First-principles data

Ba2Pd2SiGe5 (Amm2) / SevenNet-0 (machine-learned potential) (remark: without LO-TO splitting) / highest-frequency Γ mode without LO–TO splitting: 296 cm⁻¹
Cu2Ga2Se3Te (C2, monoclinic) / PET-MAD-S 1.6+D3(BJ) (machine-learned potential) (remark: without LO-TO splitting) / highest-frequency Γ mode without LO–TO splitting: 235 cm⁻¹
Al2NP (P3m1, trigonal), +1% (0001) biaxial strain / GGA-PBEsol (remark: without LO-TO splitting) / highest-frequency Γ mode without LO–TO splitting: 722 cm⁻¹
TbNbSi (P4/nmm, tetragonal) / GGA-PBEsol (remark: without LO-TO splitting) / highest-frequency Γ mode without LO–TO splitting: 318 cm⁻¹
Ag3VSe4 (P-43m, cubic) / PET-MAD-S 1.6+D3(BJ) (machine-learned potential) (remark: without LO-TO splitting) / highest-frequency Γ mode without LO–TO splitting: 310 cm⁻¹
CuMnAs (P4/nmm, tetragonal), (001) biaxial strain, ε∥ = -3%, ε⊥ = 0 / CHGNet 0.3.0 (machine-learned potential) (remark: not the ground state; without LO-TO splitting) / highest-frequency Γ mode without LO–TO splitting: 239 cm⁻¹
PdCu4In (F-43m) / SevenNet-0 (machine-learned potential) (remark: without LO-TO splitting) / highest-frequency Γ mode without LO–TO splitting: 310 cm⁻¹
GeSi4 (Imma) / r2SCAN meta-GGA (remark: without LO-TO splitting) / highest-frequency Γ mode without LO–TO splitting: 508 cm⁻¹
Al2SeSBr2 (P-1, triclinic), constrained to the Al2SeSCl2 lattice / rVV10 (remark: without LO-TO splitting) / highest-frequency Γ mode without LO–TO splitting: 474 cm⁻¹
TaRuFe4 (F-43m, cubic) / MACE-MPA-0 (machine-learned potential) (remark: without LO-TO splitting) / highest-frequency Γ mode without LO–TO splitting: 279 cm⁻¹
MgCdSSe (P3m1, trigonal), 1.5 GPa / GGA-PBEsol (remark: without LO-TO splitting) / highest-frequency Γ mode without LO–TO splitting: 345 cm⁻¹
CdZn2SeTe2 (P2, monoclinic), -1.2% uniaxial strain parallel to [010] / Stillinger-Weber (force field) (remark: doubtful: it relaxed to a cell whose proportions differ from the given one's by over 8%; without LO-TO splitting) / highest-frequency Γ mode without LO–TO splitting: 269 cm⁻¹